Simulation summary

We ran r²SCAN on r²SCAN+rVV10 geometries on the reaction Si-CH3 + HCl → Si-Cl + CH4 of one molecule with one Si-CH3 bond in carbon-doped oxide (SiCOH) with one CH3 per Si (amorphous Si22C22O33H66 model) (representative scissile bond of 1.84 Å, attacked Si center bearing 3 O and 1 C, departing C bearing 3 H and 1 Si, angled 111°, 111° and 111° from that bond) (remark: not checked against measurements; the glass is a bond-switching model) and found that its energy of the molecule beside the bond before it reacts (relative to the free gas and the empty glass) is -0.28 eV.
We ran r²SCAN ΔSCF on r²SCAN+rVV10 geometries on a C atom (bonded to 2 O, and to Si of the surface) of intact adsorbed CO2 on unpassivated silicon (100) in the p(2×2) tilted-dimer structure (adsorption density 0.85 nm⁻²) (remark: not checked against measurements; less sure, as electrons probably drifted into a level that the hole pulls down) and found that its core-level C 1s binding-energy shift (relative to C bonded to 2 O in gaseous CO2) is -5.48 eV and its final-state (screening) part of the C 1s shift (relative to C bonded to 2 O in gaseous CO2) is -4.18 eV.
When the reaction H2(g) → H* + H* (dissociative adsorption) at the two atoms of one dimer (bare As and bare As) on clean GaAs(001)-c(4×4)β surface (at the center dimer of a dimer block, 1.28 nm² supercell) is calculated with RPBE//r²SCAN+rVV10 (remark: not checked against measurements), the adsorption energy before reaction (negative if bound) is 0.03 eV.
We ran TASK on r²SCAN+rVV10 geometries on hexagonal 2H-MoS2 (P63/mmc) with S sites 2.08% occupied by As (7.7×10²⁰ dopants/cm³) (neutral dopants periodically arranged in the layered bulk, cell fixed to the undoped r2SCAN+rVV10 one, spin-orbit interaction omitted) (remark: not checked against measurements) and found that its Fermi level below the valence band edge (undoped host with as many holes in jellium) is 0.399 eV.
When Pd adatom on a free-standing 1H-MoS2 monolayer with a nearest-neighbour S divacancy in the top layer is calculated with rev-vdW-DF2 on r²SCAN+rVV10 geometries (remark: not checked against measurements), the barrier to pass through the sheet from where it lands (from above) is 4.55 eV and the barrier to pass through the sheet from where it lands (from below) is 2.87 eV.
When a Zn interstitial (Zn(i)) in rutile TiO2 is calculated with HSE06 hybrid DFT (remark: a lower state may be missing; this method missed its lab check on levels), the zero phonon line (hole capture at charge +1) is 3.25 eV, the relaxation energy (hole capture at charge +1) is 0.90 eV, the mean phonon energy (hole capture at charge +1) is 82 meV, the lower bound on the Huang Rhys factor (hole capture at charge +1) is 11.0, the classical barrier to nonradiative capture (hole capture at charge +1) is 1.55 eV and the emission peak if radiative (hole capture at charge +1) is 2.36 eV.
When the reaction O-H* + AlMe2(OiPr) → O-AlMe(OiPr)* + CH4 (AlMe2(OiPr) = isopropoxodimethylaluminium) at a full inhibitor layer of bis(dimethylamino)dimethylsilane (bound by SiMe2(NMe2)2 + H* → SiC4H12N* + C2H7N; 2.1 per nm²) on amorphous SiO2 with 4.1 OH/nm² (cell footprint 1.45 nm²) is calculated with r²SCAN+rVV10 (remark: one patch of a glass that a learned potential made; the slab has a lower form), the reacting H-C distance at the transition state is 1.56 Å, the reacting Al-O distance at the transition state is 1.93 Å, the reacting O-H distance at the transition state is 1.12 Å and the reacting Al-C distance at the transition state is 2.05 Å.
When C-site F (FC) in 4H-SiC (4H structure, F displaced from the hexagonal carbon site on relaxation, defect charge -1) is calculated with r2SCAN meta-GGA, the distance from F to Si (the nearest Si among the neighbors of F and of its starting site) is 1.64 Å, the stretching force constant between F and Si (the nearest Si among the neighbors of F and of its starting site) is 19.5 eV/Å², the distance from F to Si (the 2nd nearest Si among the neighbors of F and of its starting site) is 2.38 Å, the stretching force constant between F and Si (the 2nd nearest Si among the neighbors of F and of its starting site) is -0.9 eV/Å², the distance from F to Si (the 3rd nearest Si among the neighbors of F and of its starting site) is 2.44 Å and the stretching force constant between F and Si (the 3rd nearest Si among the neighbors of F and of its starting site) is 0.9 eV/Å².
When a substrate-free ZrO2 film with a thickness of 8 cation layers, cut parallel to the (100) plane of the polar Pca21 crystal (bare slab, in-plane cell relaxed, areas taken before relaxation, polar axis [001]) is calculated with one-shot HSE06 on r²SCAN+rVV10 orbitals and geometries (remark: not checked against measurements; the film left that phase as it relaxed, and what it became depends on the search), the excess energy per surface area (mean of both faces, relative to the crystal) is 1.048 J/m² and the energy relative to the bulk monoclinic (P21/c) phase is 272.9 meV per cation.
We ran ωB97M-V//ωB97X-D3(BJ) on the gas-phase dissociation Ga(acac)3⁺ → Ga(acac)2 + acac⁺ (rearranged) (acac: acetylacetonato) (remark: not checked against measurements) and found that its dissociation energy at 0 K is 5.03 eV.
When a surface Co atom (bonded to 7 Si, and to Hf of the adsorbate; 0.5 Å below the adsorbate-free surface's top heavy atom) beside intact adsorbed HfCl4 on bare CoSi2(111), ending in a Si-Co-Si trilayer (coverage 0.91 per nm²) is calculated with PBEsol ΔSCF on r²SCAN+rVV10 geometries (remark: its lab check passed, but had no case like this; its calibration, in a metal, may not carry over; at best metastable, as a reacted form is lower), the core-level Co 2p3/2 binding energy (from the Fermi level, calibrated to one measured line) is 778.74 eV.
We ran ωB97X-D3(BJ) on gaseous CF3 (name: trifluoromethyl radical) and found that its C-F distance (center to ligand) is 1.320 Å and its F-C-F angle is 111 degrees.
When Si (Fd-3m) with B on 1.85% of the Si sites (9.2×10²⁰ cm⁻³) (periodic array of neutral dopants, at the undoped r2SCAN lattice, no spin-orbit coupling) is calculated with HSE06 on r²SCAN geometries (remark: not checked against measurements), the dopant scattering potential for holes (rms matrix element times cell volume, between states 0.67 Å⁻¹ apart and 0.38 eV from the band edge) is 12 eV Å³.
We ran r2SCAN meta-GGA on a Mo interstitial (Mo(i)) in alpha-BeO (remark: this charge state isn't settled) and found that its distance from the Mo atom to its nearest neighbour, Be (charge -2) is 1.91 Å.
We ran HSE06 on r²SCAN+rVV10 geometries on NaCl-type Al0.75Sc0.25N with In substituting 2.08% of the cations (σ = 0, single SQS configuration, Al35Sc12InN48) (remark: this method missed its lab check) and found that its calculated band gap (counting any defect levels) is 3.07 eV.
When one N atom replacing one O atom in amorphous Ga-Zn oxide (Ga:Zn atomic ratio 1:1) (where the host O had one 1.91 Å bond to Ga and three bonds to Zn of 1.98, 2.00 and 2.02 Å) is calculated with HSE06 (relaxed in HSE06) (remark: a learned potential made the glass; not checked against measurements, and a related check on crystals missed; one site in one model), the reaction energy of filling the O vacancy (negative if favourable) (from ½N2, charge 0 when empty and -1 when filled, Fermi level at the conduction band minimum) is -0.32 eV and the reaction energy of filling the O vacancy (negative if favourable) (from ½N2, charge +2 when empty and -1 when filled, Fermi level at the conduction band minimum) is 0.32 eV.
We ran rev-vdW-DF2 on r²SCAN+rVV10 geometries on one In atom on defect-free freestanding single-layer 1H-MoTe2 (remark: the same calculation in r2SCAN+rVV10 missed its lab check) and found that its binding energy (at its deepest site, against the free atom, positive if bound) is 1.15 eV and its energy relative to the free atom (at the transition state for passing through) is 2.04 eV.
We ran binary-encounter-Bethe (BEB) theory on Hartree-Fock orbitals with an ωB97M-V threshold on gaseous Ca(OH) (name: hydroxocalcium) (remark: not checked against measurements) and found that its total electron-impact ionization cross section at 8 eV is 1.97 Å², its total electron-impact ionization cross section at 10 eV is 2.98 Å², its total electron-impact ionization cross section at 12 eV is 3.69 Å², its total electron-impact ionization cross section at 15 eV is 4.63 Å², its total electron-impact ionization cross section at 20 eV is 5.65 Å² and its total electron-impact ionization cross section at 30 eV is 6.50 Å².
We ran r²SCAN+rVV10 on single Sc atom on free-standing ML 1H-WS2 with one empty S column (adsorption configuration, supercell of 79 atoms excluding the adatom) and found that its highest filled level relative to the vacuum (on the atom's side) is -4.81 eV and its lowest empty level relative to the vacuum (on the atom's side) is -4.09 eV.
When scission of surface-bound Si(CH3)3(OH) into surface-bound Si(CH3)2(OH) and CH3 on Ru(0001) is calculated with r²SCAN+rVV10//rev-vdW-DF2 (remark: the same calculation in rev-vdW-DF2 missed its lab check), the activation barrier from the adsorbed reactant is 0.76 eV and the energy of the transition state relative to the gas-phase reactant is -0.35 eV.
We ran r²SCAN+rVV10 on GaN in the flat-layer P6_3/mmc-type hexagonal structure (planarity imposed), with Zn on 4.17% and Ti on 4.17% of cation sites (σ = 0, single SQS configuration, Ga44Zn2Ti2N48) (remark: not checked against measurements) and found that its energy relative to the wurtzite phase is 436.0 meV per formula unit.
We ran a collision-limit estimate on ωB97M-V//PBE0-D3(BJ) with Lindemann falloff on the gas-phase reaction SiBr3N(CH3)2 → SiBr2N(CH3)2 + Br (remark: not checked against measurements) and found that its log10 of an upper bound on the rate constant in s⁻¹ (300 °C, in 100 Pa of N2) is -16.8.
When a C atom (in C3H9Si; bonded to 3 H and Si; C-Si 1.87 Å) of the adsorbed product of the step SiMe3(NMe2) → SiMe3* + NMe2* on pristine β-Si3N4(0001) (adsorption density 0.67 nm⁻²) is calculated with r²SCAN ΔSCF on r²SCAN+rVV10 geometries (remark: not checked against measurements; the surface is metastable, as it has a lower form; the product may have lower forms), the core-level C 1s binding-energy shift (relative to C bonded to 3 H and Si in gaseous SiMe3(NMe2)) is 0.07 eV, the initial-state part of the C 1s shift (relative to C bonded to 3 H and Si in gaseous SiMe3(NMe2)) is 1.24 eV and the final-state (screening) part of the C 1s shift (relative to C bonded to 3 H and Si in gaseous SiMe3(NMe2)) is -1.17 eV.
We ran LAK on r²SCAN geometries on an O atom (bonded to 2 In and 2 Ga; to 3 In and 1 Ga without the defect; 3.23 Å from the defect) at interstitial H (charge -1; as a hydroxyl; nearest metals Ga at 2.4 Å, Zn at 2.6 Å, Ga at 2.6 Å, Ga at 2.6 Å and In at 2.9 Å) in amorphous In-Ga-Zn oxide (In:Ga:Zn = 2:1:1) (remark: such values missed their lab check; a learned potential made the glass; the structure isn't a minimum in HSE06; metals trap two of the electrons, and in HSE06 such forms are almost never as stable as charge +1; includes a lasting rearrangement of the glass) and found that its quadrupole coupling C_Q of ¹⁷O is -2.84 MHz.
When vacancy-mediated migration of Sn in hexagonal Ti5Si3 (P6_3/mcm) (substitutional on the Ti site, paired with V_Ti) is calculated with r2SCAN meta-GGA (remark: not checked against measurements; an upper bound; activation energies built on it missed their lab check), the migration barrier (along [001]) is 2.61 eV, the upper bound on the migration barrier (in all three dimensions) is 3.63 eV and the top of the highest hop in which the guest moves (above the lowest guest-vacancy pair) is 0.84 eV.
We ran PBEsol + Landauer transport on Ti substituting for Sc at the Σ5 (210)[001] symmetric tilt grain boundary in L12 Al3Sc (2.68 solute atoms per nm²) (remark: the same calculation in r2SCAN missed its lab check on pure metals' clean boundaries; may not be converged) and found that its specific resistance added to the clean boundary's is 0.17 fΩ m², its specific resistance is 1.65 fΩ m², its mean electron reflection probability is 48.8 % and its Landauer conductance per area is 0.2963 ×10¹⁵ S/m².
We ran ωB97X-D3(BJ) on gaseous In(O2CH)2⁺ (singlet, cation of: bis(formato)indium) and found that its In-O distance (center to ligand) is 2.111 Å, its smallest O-In-O angle is 62 degrees and its largest O-In-O angle is 137 degrees.
We ran r2SCAN meta-GGA on interstitial O in amorphous In-Ga-Zn oxide (In:Ga:Zn = 2:1:2) (at a site where it rests at charge 0 as a peroxide ion, with O bonded to Zn at 1.95 Å, In at 2.14 Å, and O bonded to In at 2.17 Å, In at 2.34 Å, Fermi level at the conduction band minimum, against ½O2) (remark: a learned potential made the glass; not checked against measurements, and a related check on crystals missed; one site in one model) and found that its formation energy (charge 0) is 0.80 eV and its formation energy (charge -2) is -0.11 eV.
We ran rev-vdW-DF2 on the CH3C(O)CC(CH3)O/Ir(111) adsorption system and found that its shortest bond from adsorbate O to surface Ir is 2.07 Å, its shortest bond from adsorbate C to surface Ir is 2.17 Å, its longest C-C bond length within the adsorbate is 1.50 Å and its C-O bond length within the adsorbate is 1.27 Å.
We ran ωB97M-V without VV10//ωB97X-D3(BJ) on gaseous MoCl2(OEt) (name: dichloro(ethoxo)molybdenum) (remark: not checked against measurements) and found that its mean static electronic polarizability is 14.6 Å³.
We ran PBE0-D3(BJ)//ωB97X-D3(BJ) on the gas-phase dissociation FeCpH(CO)2 → FeCp(CO)2 + H (remark: not checked against measurements) and found that its bond dissociation energy at 0 K is 2.47 eV.
We ran r²SCAN+rVV10 on ferroelectric orthorhombic (Pca2_1) Hf0.5Zr0.5O2(001) sandwiched between short-circuited Si-terminated MoSi2(001) electrodes (8 cation planes thick, ordered alloy, tetragonal MoSi2 strained to fit the film, abrupt single-domain model, polarization counted from cubic fluorite, polarized from bottom to top, with one O vacancy in the outermost layer at the top interface, one per 53 Å², neutral cell) (remark: not checked against measurements) and found that its vacancy formation energy (relative to O2 at 0 K, uncorrected) is 4.73 eV, its number of electrons that the defect gives the bottom electrode's own atoms (Bader) is 0.10 and its number of electrons that the defect gives the top electrode's own atoms (Bader) is 0.46.